First-principles data

formula  system  method  remark  infrared intensity (per cell, field normal to the surface) [km/mol]
bare Si(001) slab with the (2×1) reconstruction  band of the wag of SbH2 bonded to Si (one mode per cell) at the reacting site after the step SbH3(g) → SbH2* + H* (at the two atoms of one dimer (bare Si and bare Si)), supercell cross-section 2.4 nm²  r2SCAN+rVV10  not checked against measurements; this method's intensities are noisy on Si and Ge, and weak ones by twofold or more; the product may have lower forms  12
(101) surface of α-cristobalite SiO2 with 4.9 Q³ silanols/nm²  band of the O-H stretch of hydrogen-bonded OH bonded to Hf and Si (one mode per cell) at the reacting site before the step O-HfCl3* + H2O → O-HfCl2(OH)* + HCl (earlier: HfCl4 binds at O-H and loses Cl as HCl), supercell cross-section 1.6 nm²  GGA-PBEsol  not checked against measurements  2.2